{"formula": "NaLiBiSb", "sg": "#19", "xc": "r2SCAN+rVV10", "formation enthalpy [eV per atom]": -0.4}
{"formula": "TlNbS3", "sg": "#62", "xc": "r2SCAN+rVV10", "formation enthalpy [eV per atom]": -0.9}
{"formula": "CoV3O6", "sg": "#1", "xc": "r2SCAN+U", "formation enthalpy [eV per atom]": -2.3}
{"formula": "PaPtGe", "sg": "#186", "xc": "r²SCAN", "formation enthalpy [eV per atom]": -0.9}